ωB97M-V//ωB97X-D3(BJ) run on the gas-phase dissociative electron attachment e⁻ + Mo(OAc)2 → Mo(OAc) + OAc⁻ (remark: not checked against measurements) finished: minimum energy thermochemically required for the reaction at 0 K = 2.30 eV
ωB97M-V//ωB97X-D3(BJ) run on the gas-phase dissociation AlMe2(tBu)⁺ → AlMe(tBu)⁺ + CH3 (remark: not checked against measurements) finished: fragmentation energy at 0 K = 1.84 eV
DFT (r2SCAN) run on InGaZnO₄ in the amorphous phase, O atom (bonded to 1 In and 3 Zn; to 1 In and 2 Zn without the defect; 3.10 Å from the defect) at an O vacancy (charge +2; the missing O was bonded to 1 In and 2 Ga; nearest metals In at 2.1 Å, Ga at 2.6 Å, Ga at 2.7 Å, Ga at 2.8 Å and Zn at 3.0 Å) (remark: such values missed their lab check; a learned potential made the glass; includes a lasting rearrangement of the glass) finished: ¹⁷O quadrupolar coupling constant C_Q = -3.86 MHz, η_Q = 0.73
DFT (r2SCAN) run on wurtzite Al₀.₈₃Sc₀.₁₇N doped with 4.17% Gd on the cation sites, 0 GPa, Al₃₈Sc₈Gd₂N₄₈ quasirandom supercell, single configuration (remark: not checked against measurements) finished: unit-cell dimension a = 3.213 angstrom, lattice constant c = 5.053 angstrom
one-shot HSE06 on r²SCAN+rVV10 orbitals and geometries run on free-standing (110) film of 7 cation layers cut from zinc blende (F-43m) AlN, hkl relative to a 4.4 Å × 4.4 Å × 4.4 Å cell, unpassivated (remark: not checked against measurements) finished: surface energy σ (mean of both faces) = 2.46 J/m², energy referenced to the bulk hexagonal wurtzite (P63mc) crystal = 642.2 meV per cation, energy of the crystal that it was cut from relative to the bulk wurtzite (P63mc) phase = 51.4 meV per cation
r²SCAN+rVV10 run on methylated amorphous SiO₂ as a model for SiOCH, with 2.8 Si–CH₃ nm⁻² and 1.4 OH nm⁻², reaction O-H* + Hf(NEtMe)4 → O-Hf(NEtMe)3* + HNEtMe (Hf(NEtMe)4 = tetrakis(ethylmethylamido)hafnium), 1.45 nm² of surface per supercell (remark: one patch of a glass that a learned potential made; the slab may have a lower form) finished: Hf-O distance of the bond formed in the reaction, in the product geometry = 1.99 angstrom
DFT (r2SCAN) run on Ta (space group Im3̄m), coherent (112) twin boundary, with an in-plane translation away from the ideal structure (remark: rough) finished: dilatation normal to the fault plane = 0.04 angstrom
r²SCAN+rVV10 run on Ce-doped monoclinic Hf₀.₅Zr₀.₅O₂ (P21/c) with 6.25% of cation sites substituted, film constrained in plane to the (111) net of the polar phase, biaxially strained by -1%, own lowest-energy orientation, alloy modeled by one Hf₁₅Zr₁₅Ce₂O₆₄ SQS (remark: the monoclinic phase is strongly distorted) finished: ⟨Z*⟩ of Ce = 5.42 e, ⟨Z*⟩ of Hf = 5.27 e, ⟨Z*⟩ of Zr = 5.32 e, ⟨Z*⟩ of O = -2.65 e
HSE06 on r²SCAN geometries run on amorphous mixed oxide of indium, gallium and zinc in the atomic proportions 2:1:1, O atom (bonded to 1 In, 2 Ga and 1 Zn; 3.51 Å from the defect) at interstitial H (charge +1; as a hydroxyl; nearest metals In at 2.6 Å, In at 2.7 Å, In at 2.7 Å, Zn at 2.8 Å and Ga at 3.2 Å) (remark: such values missed their lab check; a learned potential made the glass; the sign means little, as η is near 1) finished: ¹⁷O quadrupolar coupling constant C_Q = 2.75 MHz
G₀W₀@r²SCAN + r²SCAN relaxation energies run on rutile GeO₂, B replacing O (remark: a charge may not be stable; the host's gap may be too narrow; the carriers probably lie mostly on the host's atoms; not converged with the cell's size; not checked against measurements) finished: transition level ε(3+/2+) measured from the VBM = 3.18 eV, transition level ε(2+/+) measured from the VBM = 3.05 eV
r²SCAN+rVV10 run on free-standing Hf₀.₅Zr₀.₅O₂ slab (parent phase: tetragonal P42/nmc, orientation: (110), cation layers: 6), indexed on a 3.6 × 3.6 × 5.2 Å cell, Hf and Zr in alternate planes, with 1 × (3 O replaced by 2 N) on each face per 26 Å² cell (remark: not checked against measurements) finished: energy of the parent bulk crystal relative to the bulk monoclinic (P21/c) phase = 94.9 meV per cation
ωB97M-V/SMD//B3LYP-D4 with no outer waters run on aqueous conversion of [HfF(OH)(H2O)5]²⁺ (distorted pentagonal bipyramidal, singlet) to [HfF(OH)(H2O)4]²⁺ (octahedral, singlet), H₂O(l) used to balance the equation (remark: not checked against measurements) finished: ΔG° at 25 °C = 13.7 kJ/mol
CCSD(T)//PBE0-D3(BJ) run on gas-phase reaction Al(Me-amd)Cl2 → Al(CH3)Cl2 + CH3NCNCH3, Me-amd: N,N'-dimethylacetamidinate (remark: the same calculation in ωB97M-V missed its lab check on main-group barriers; the saddle lies below the separated products; a bond opens before this saddle, over an unknown barrier) finished: single-step activation enthalpy at 298 K = 256.5 kJ/mol
ωB97M-V//ωB97X-D3(BJ) run on the gas-phase dissociation VH2⁺ (rearranged) → VH⁺ + H (remark: not checked against measurements) finished: fragmentation energy at 0 K = 2.66 eV
rev-vdW-DF2 run on Si-terminated C54-TiSi₂(111) surface with adsorbed cyclo[CH(SiH₂)CHCHCHCH] finished: net charge of the adsorbed species by Bader analysis = -0.10 e, work function change upon adsorption at one adsorbate per 1.36 nm² = -0.37 eV, ω_max of the adsorbate (harmonic) = 3134 cm^-1
DFT (r2SCAN) run on Ga dangling bond (backed by three N) with Si in place of the Ga near the interface of SiO2 on the polar faces of GaN, at a depth of 0.7 Å in GaN, measured from interface 1 between its Ga face (0001) and SiO₂ (remark: one site in one model; not checked against measurements) finished: passivation reaction energy (negative if exothermic) exchanging atoms with Si and α-Ga (Fermi level at mid-gap of GaN) = -0.36 eV